Computed values

r²SCAN+U+rVV10 gives CsCuCo2Cl8 in R-3 a magnetic moment per atom of 0.33 Bohr magnetons per atom.